Calculated properties

ErO2Pt (R-3m) by SevenNet-0 (machine-learned potential) (remark: without LO-TO splitting) => highest zone-center phonon 653 cm-1
Bi2O4Pb (C2/m) by PBEsol (remark: without LO-TO splitting) => highest zone-center phonon 472 cm-1
As6GaIn7P2 (Pmm2) by PET-OMat-S (machine-learned potential) (remark: without LO-TO splitting) => highest zone-center phonon 298 cm-1
Fe2InZr (P4/mmm) by LDA (remark: without LO-TO splitting) => highest zone-center phonon 261 cm-1
HfZrIr2Co2Pb2 (P-4m2) by PBEsol (remark: without LO-TO splitting) => highest zone-center phonon 194 cm-1
AgAsK2S3Se (Cm) by MACE-MPA-0 (machine-learned potential) (remark: without LO-TO splitting) => highest zone-center phonon 358 cm-1
Cd4Cu3 (I4/mmm) by r2SCAN (remark: without LO-TO splitting) => highest zone-center phonon 196 cm-1
PbZn4Se5 (I-4m2) by PET-OMat-S (machine-learned potential) (remark: without LO-TO splitting) => highest zone-center phonon 219 cm-1
Au4Zn (I4/mmm) by MACE-MPA-0 (machine-learned potential) (remark: without LO-TO splitting) => highest zone-center phonon 154 cm-1
Ga2La (P6/mmm), -3.6% biaxial strain in the (11-20) plane by PET-MAD-S 1.6 (machine-learned potential) (remark: without LO-TO splitting) => highest zone-center phonon 244 cm-1
Ba4FSbTe2 (I4/mmm) by PET-MAD-S 1.6+D3(BJ) (machine-learned potential) (remark: without LO-TO splitting) => highest zone-center phonon 130 cm-1
AsCdNi5 (P4/mmm) by PET-OMat-S (machine-learned potential) (remark: without LO-TO splitting) => highest zone-center phonon 285 cm-1
Al3GaP4 (Pmm2), -0.75% biaxial strain in the (100) plane by GAM (remark: without LO-TO splitting) => highest zone-center phonon 446 cm-1
Cu2NiSn (P4/mmm), -4.5% uniaxial strain along [110], other dimensions held by CHGNet 0.3.0 (machine-learned potential) (remark: without LO-TO splitting) => highest zone-center phonon 243 cm-1
Ag6SbTa (P4/mmm) by r2SCAN (remark: without LO-TO splitting) => highest zone-center phonon 157 cm-1
MoPd3 (P63/mmc) by PET-OMat-S (machine-learned potential) (remark: without LO-TO splitting) => highest zone-center phonon 214 cm-1